Compound & Symmetry & Method & Electronic density of states at the Fermi level N(E_F) [per eV per atom] \\
\hline
RhGaAl2 & Cmcm & r2SCAN & 0.28 \\
La₃TeS₂ & P3̄m1 & r²SCAN+rVV10 & 0.54 \\
Cu₂Au₆Zn & C2/m & r2SCAN & 0.24 \\
Mo₃MnB₄ & Pmm2 & r2SCAN & 0.32 \\
Y₃AgGa & Cmcm & r2SCAN & 0.63 \\
AgAuIn₂O₄ & P6̄m2 & r2SCAN & 0.024 \\
Y₂IrAgAl₄ & Amm2 & r2SCAN & 0.36 \\
FePd₂Pt₈ & C2/m & r2SCAN & 1.00 \\
V₂Rh₅Ga & Pbam & r2SCAN & 0.80 \\
Y4In5 & P63/mcm & r2SCAN & 0.66 \\
Y₆CoAs₂ & Imm2 & r2SCAN & 0.45 \\
NbCoRh & Ima2 & r2SCAN & 0.59 \\
Y2NiZn16 & R3m & r2SCAN & 0.35 \\
Ca₃Au₂Sn & P4/mmm & r2SCAN & 0.44 \\
LaRuRhGa₂ & I4̄m2 & r2SCAN & 0.33 \\
Sc₅CoZn₄ & P4/mmm & r2SCAN & 0.64 \\